Simulation summary

| formula | space group | case | theory | remark | result | measured |
|---|---|---|---|---|---|---|
| Y3VO6 | R-3 | 300 K | r²SCAN+U | - | κ_lat (a axis) 4.6 W/mK; lattice thermal conductivity κl in the b direction 4.6 W/mK; κL along c 4.3 W/mK | - |
| Mg3Nb6O11 | P-3m1 | 600 K | r2SCAN meta-GGA | - | κ_lat (a axis) 8.4 W/mK; lattice thermal conductivity κl in the b direction 8.4 W/mK; κL along c 7.0 W/mK | - |
| Ba3Fe2TeO9 | P6_3mc | 300 K | r²SCAN+U | - | lattice heat conductivity 2.6 W/mK; isotopically pure lattice thermal conductivity 2.6 W/mK; phonon thermal conductivity for a grain size of 100 nm 2.1 W/mK; lattice component of thermal diffusivity 1.1 mm²/s; CV 2.44 MJ/(m³ K); Cv-weighted anharmonic phonon linewidth as % of frequency 2.4 | - |
| γ-TeO2 | P2_12_12_1 | 300 K | r2SCAN meta-GGA | - | κ_lat (a axis) 2.9 W/mK; lattice thermal conductivity κl in the b direction 2.4 W/mK; κL along c 2.4 W/mK | TeO2 (paratellurite, P41212): thermal conductivity 3 W/(m K) (in the basal plane), thermal conductivity 3 W/(m K) (single crystal) |
| RbAu(IO3)4 | C2 | at 600 K | r2SCAN meta-GGA | - | lattice heat conductivity 0.67 W/mK; isotopically pure lattice thermal conductivity 0.67 W/mK; phonon thermal conductivity for a grain size of 100 nm 0.64 W/mK; lattice component of thermal diffusivity 0.29 mm²/s; CV 2.30 MJ/(m³ K); Cv-weighted anharmonic phonon linewidth as % of frequency 7.8 | - |
| KDy2Cl7 | P2_1/c | 300 K | r²SCAN+rVV10 | - | lattice heat conductivity 0.54 W/mK; isotopically pure lattice thermal conductivity 0.54 W/mK; phonon thermal conductivity for a grain size of 100 nm 0.52 W/mK; lattice component of thermal diffusivity 0.37 mm²/s; CV 1.47 MJ/(m³ K); Cv-weighted anharmonic phonon linewidth as % of frequency 7.5 | - |
| CdBeS2 | P-4m2 | 600 K | r2SCAN meta-GGA | - | lattice heat conductivity 5.8 W/mK; isotopically pure lattice thermal conductivity 5.9 W/mK; phonon thermal conductivity for a grain size of 100 nm 3.8 W/mK; lattice component of thermal diffusivity 2.9 mm²/s; CV 2.05 MJ/(m³ K); Cv-weighted anharmonic phonon linewidth as % of frequency 3.0 | - |
| Zr3Si | P42/n | at 600 K | r2SCAN meta-GGA | metallic, and in good metals electrons carry most of the heat; the lattice part leaves out scattering by electrons, so may be too high | κ_lat (a axis) 2.6 W/mK; lattice thermal conductivity κl in the b direction 2.6 W/mK; κL along c 3.1 W/mK | - |
| Ta2Ir2InSb | I-42d | 300 K | r2SCAN meta-GGA | - | lattice heat conductivity 16 W/mK; isotopically pure lattice thermal conductivity 16 W/mK; phonon thermal conductivity for a grain size of 100 nm 8.8 W/mK; lattice component of thermal diffusivity 8.1 mm²/s; CV 2.00 MJ/(m³ K); Cv-weighted anharmonic phonon linewidth as % of frequency 0.35 | - |
| Zn3CoAl8O16 | P-4m2 | 600 K | r²SCAN+U | - | κ_lat (a axis) 12 W/mK; lattice thermal conductivity κl in the b direction 12 W/mK; κL along c 12 W/mK | - |
| GeS2 | P42/nmc | at 600 K | r²SCAN+rVV10 | - | lattice heat conductivity 12 W/mK; isotopically pure lattice thermal conductivity 12 W/mK; phonon thermal conductivity for a grain size of 100 nm 9.0 W/mK; lattice component of thermal diffusivity 6.5 mm²/s; CV 1.81 MJ/(m³ K); Cv-weighted anharmonic phonon linewidth as % of frequency 1.8 | - |
| Cs2CaH4 | I4/mmm | 300 K | r2SCAN meta-GGA | - | lattice heat conductivity 3.6 W/mK; isotopically pure lattice thermal conductivity 3.7 W/mK; phonon thermal conductivity for a grain size of 100 nm 2.5 W/mK; lattice component of thermal diffusivity 3.0 mm²/s; CV 1.22 MJ/(m³ K); Cv-weighted anharmonic phonon linewidth as % of frequency 6.7 | - |